Simulation summary

We ran DFT-PBEsol on a neutral Mg vacancy (site 1 of 2) in Mg2GeSiN4 (P21) (32-atom cell, from the pure elements) and found that its ΔE_f is 6.42 eV.

When a neutral Ti vacancy in BeTiB (P-6m2) (24-atom cell, from the pure elements) is calculated with DFT-PBE, the ΔE_f is 5.60 eV.